Calculated properties

| formula | space group | case | method | result |
|---|---|---|---|---|
| Al1 In1 Zr6 | #123 | - | PBEsol | lowest zone-center optical phonon frequency (negative if imaginary) 112.8 1/cm; basal-plane resistivity due to electron-phonon scattering at 300 K 35.59 micro-ohm cm; c-axis ρ_e-ph at 300 K 37.79 micro-ohm cm; electron-phonon coupling parameter 0.382; 300 K electron mean free path 4.587 nm |
| SrRuSi3 | I4mm | - | PET-OMat-S (machine-learned potential) | lowest zone-center optical phonon frequency (negative if imaginary) 138.0 1/cm |
| Mo1 Si6 Ta2 | #21 | - | PET-OMat-S (machine-learned potential) | lowest zone-center optical phonon frequency (negative if imaginary) 127.2 1/cm |
| Cd2 Hg1 Mg1 Te4 | #6 | external pressure of 4 GPa | HSE06 | lowest zone-center optical phonon frequency (negative if imaginary) 15.78 1/cm |
| O1 Sb1 Se1 | #139 | - | HSE06 | lowest zone-center optical phonon frequency (negative if imaginary) -122.4 1/cm |
| Ba3Ga2O6 | I4/mmm | - | SevenNet-0 (machine-learned potential) | lowest zone-center optical phonon frequency (negative if imaginary) 61.58 1/cm |
| Cl6 Li1 Rb1 Sn1 | #149 | +0.8% equibiaxial strain in (0001) | PBEsol | lowest zone-center optical phonon frequency (negative if imaginary) 43.53 1/cm |
| Rb2LiBi | Cmcm | +1% biaxial strain in the (001) plane | PBEsol | lowest zone-center optical phonon frequency (negative if imaginary) 40.09 1/cm |
| Sc6Al2NO | Fm-3m | - | SevenNet-0 (machine-learned potential) | lowest zone-center optical phonon frequency (negative if imaginary) -123.0 1/cm |
| Ag3 K1 Se4 Zr1 | #215 | - | PBEsol | lowest zone-center optical phonon frequency (negative if imaginary) 41.66 1/cm; average high-frequency dielectric constant 5.580; n_∞ (orientational average) 2.362; birefringence n_∥ − n_⊥ relative to the optic axis 0.000 |
| In2 La3 | #71 | -1.2% equibiaxial strain in (010) | r2SCAN | lowest zone-center optical phonon frequency (negative if imaginary) -25.89 1/cm |
| Cu1 Ti1 Y1 | #129 | - | MACE-MPA-0 (machine-learned potential) | lowest zone-center optical phonon frequency (negative if imaginary) 98.95 1/cm |